Computed values

According to HSE12s, Ni₆CoPt (space group P6̄m2, hexagonal) (remark: doubtful: the cell isn't fully relaxed) has an atomic volume of 12.9 A^3/atom.